| Crystal | Symmetry | Case | Method | E_vac − E_CBM [eV] |
|---|---|---|---|---|
| SnSiGe2 | R3m | (11-20) surface, 8.2 Å film, hydrogen-capped | WC | 3.48 |